First-principles data

| Crystal | Space group | Functional | Largest spin magnetic moment in an atom-centered sphere [Bohr magnetons] |
|---|---|---|---|
| Sr2VS4 | P21/m | r2SCAN+rVV10 | 0.84 |
| Cr(BF4)2 | C2/m | r2SCAN+U+rVV10 | 3.16 |
| FeSn2F6 | P-1 | r2SCAN+U+rVV10 | 3.47 |
| Sr2CoCmO6 | P-1 | r2SCAN+U | 5.15 |